First-principles data

Compound; System; Functional; Remark; Lattice constant along the metal-oxygen chain axis [Å]; Lattice constant along the halogen-bridged axis [Å]; Thickness t between the top and bottom planes of atoms [Å]; Metal dimerization (long minus short metal-metal distance across the halogen bridges) [Å]; in-plane 2D polarization [pC/m]; Z_eff per metal atom over its polar displacement [e]
an NbOI2-type monolayer of NbOI2; at +2% biaxial strain, relaxed from a polar start; LDA; not checked against measurements; 3.910; 7.550; 4.48; 1.253; 120; 9.7